* orthorhombic MgGeN2 (space group Pna21), +1.5% uniaxial strain along [001]: PBEsol longest Ge bond length in the first coordination shell 1.877 Å, mean transverse normal strain -0.324 %
* monoclinic GeO4Sn (space group #13), -2% equibiaxial strain in (001): PBE longest Ge bond length in the first coordination shell 1.953 Å, perpendicular strain ε_⊥ along the (001) normal 1.552 %
* GeSc2Se2Te2 (space group Imm2), at 2 GPa: PBE longest Ge bond length in the first coordination shell 3.101 Å, ΔV/V -3.667 %
* monoclinic C2GeSi2Sn (space group #8), +0.5% uniaxial deformation along [010]: r2SCAN longest Ge bond length in the first coordination shell 2.546 Å, mean transverse normal strain -0.092 %
* SnGeSi2O8 (space group Pm), at 7.5 GPa: PBE longest Ge bond length in the first coordination shell 1.910 Å, ΔV/V -3.102 %
* monoclinic GeOP2Si (space group #4), +1% equibiaxial strain in (010): r2SCAN longest Ge bond length in the first coordination shell 1.829 Å, perpendicular strain ε_⊥ along the (010) normal -0.112 %
* orthorhombic Co5Ge6HfNi (space group #35), +2.25% uniaxial deformation along [100]: PBEsol longest Ge bond length in the first coordination shell 2.648 Å, mean transverse normal strain -0.499 %
* GeSi2O6 (space group C222), +1.2% biaxial strain in the (100) plane: PBEsol longest Ge bond length in the first coordination shell 1.736 Å, perpendicular strain ε_⊥ along the (100) normal -1.172 %
* orthorhombic GeNiPtSi (space group #31), +1.6% uniaxial deformation along [001]: PBEsol longest Ge bond length in the first coordination shell 2.813 Å, mean transverse normal strain -0.520 %
* orthorhombic GeHfO8Sn2 (space group #35): LDA longest Ge bond length in the first coordination shell 1.918 Å
* monoclinic Ge3Ni2Pt2Si (space group #6), +1.5% equibiaxial strain in (001): PBEsol longest Ge bond length in the first coordination shell 2.825 Å, perpendicular strain ε_⊥ along the (001) normal -1.709 %
* GeSn5N8 (space group Pm), +2% biaxial strain in the (001) plane: PBE longest Ge bond length in the first coordination shell 1.989 Å, perpendicular strain ε_⊥ along the (001) normal -1.750 %